Computed values

Formula  Symmetry  Method  Shortest H–neighbor distance in the first coordination shell [angstrom]  Distance from hydrogen to the furthest atom in its first coordination sphere [angstrom]
C$_{4}$H$_{4}$As$_{8}$  P2$_{1}$/c  DFT (r2SCAN)  1.088  1.091
C10H10Cl4N2Pt  C2/m  r²SCAN+D3(BJ)  1.031  1.082
C24H16  P21  rVV10  1.088  1.092
Cl4 H2 Sn2  P2$_{1}$/c  r²SCAN+rVV10  1.699  1.699
C$_{7}$H$_{8}$Se  P2$_{1}$  r²SCAN+D3(BJ)  1.082  1.473
C10H18  P21/c  HSE06+D3  1.092  1.101
H8 Sn1 Sr2  C2/m  hybrid DFT (HSE06)  1.779  2.425
LiH4PCO3  P21/c  r²SCAN+D3(BJ)  0.999  1.090